{"formula": "potassium silver bismuth oxide KAgBi2O4", "sg": "P-1", "xc": "r2SCAN", "mass density [g/cc]": 7.22, "E_compound − E_competing phases [meV/atom]": 55, "E_coh [eV per atom]": 3.59}
{"formula": "NaTaCl6", "sg": "P312", "xc": "r2SCAN", "mass density [g/cc]": 3.22, "E_compound − E_competing phases [meV/atom]": 17, "E_coh [eV per atom]": 3.82}
{"formula": "MgTlBi", "sg": "Cmcm", "xc": "r2SCAN+rVV10", "mass density [g/cc]": 8.36, "E_compound − E_competing phases [meV/atom]": 8, "E_coh [eV per atom]": 2.43, "electronic density of states at the Fermi level N(E_F) [per eV per atom]": 0.05}
{"formula": "Co2Fe3O6", "sg": "C2/m", "xc": "r2SCAN", "mass density [g/cc]": 5.72, "E_compound − E_competing phases [meV/atom]": 128, "E_coh [eV per atom]": 5.03}
{"formula": "Zr6Fe8Co14Al", "sg": "Fm-3m", "xc": "r2SCAN", "mass density [g/cc]": 7.79, "E_compound − E_competing phases [meV/atom]": 93, "E_coh [eV per atom]": 5.07, "electronic density of states at the Fermi level N(E_F) [per eV per atom]": 0.84}
{"formula": "Sr3Fe3O8", "sg": "Cm", "xc": "r2SCAN+U+rVV10", "mass density [g/cc]": 5.30, "E_compound − E_competing phases [meV/atom]": 25}
{"formula": "Na-Pt-Bi compound NaPtBi", "sg": "P4/nmm", "xc": "r2SCAN", "mass density [g/cc]": 9.33, "E_coh [eV per atom]": 3.31, "electronic density of states at the Fermi level N(E_F) [per eV per atom]": 0.60}
{"formula": "Pt-Au compound Pt3Au", "sg": "Pm-3m", "xc": "r2SCAN", "mass density [g/cc]": 20.57, "E_compound − E_competing phases [meV/atom]": 49, "E_coh [eV per atom]": 5.07, "electronic density of states at the Fermi level N(E_F) [per eV per atom]": 0.85}
{"formula": "Li2AgSb", "sg": "F-43m", "xc": "r2SCAN+rVV10", "mass density [g/cc]": 5.67, "E_compound − E_competing phases [meV/atom]": 2, "E_coh [eV per atom]": 2.79}
{"formula": "rubidium thallium rhenium oxide RbTlRe2O8", "sg": "I-4", "xc": "r2SCAN+rVV10", "mass density [g/cc]": 6.15, "E_compound − E_competing phases [meV/atom]": 0, "E_coh [eV per atom]": 5.35}
{"formula": "rubidium chromium oxide RbCrO2", "sg": "R-3m", "xc": "r2SCAN+U", "mass density [g/cc]": 5.40, "E_compound − E_competing phases [meV/atom]": 22}
{"formula": "BaEuSi2O6", "sg": "P21", "xc": "r2SCAN", "mass density [g/cc]": 4.84, "E_compound − E_competing phases [meV/atom]": 35, "E_coh [eV per atom]": 6.25}